First-principles data

Ru(0001) with Ti in a quarter of its top layer by r2SCAN+rVV10 (remark: the added element's arrangement is assumed) -> d-band center position of Ti in the first atomic layer, with E_F as zero 0.99 eV